DFT results

Ag5Cu [P4/mmm], (110) surface, 4.0 Å film by r2SCAN (remark: doubtful) -> DOS near EF (about ±0.2 eV) 0.285 states/eV per atom